Computed values

rev-vdW-DF2 predicts that the band of the Si-O stretch of OH bonded to Si (the higher in wavenumber of 2 such; one mode per cell) at the reacting site after the step O-Hf(C5H5)2Cl* + H2O → O-Hf(C5H5)2(OH)* + HCl (earlier: HfCp2Cl2 binds at O-H and loses Cl as HCl) on hydroxylated α-cristobalite SiO2(101) (single silanols, 4.9 OH/nm²) (1.6 nm² cell) (remark: the product may have lower forms) has an average length of the stretching bonds of 1.614 angstrom.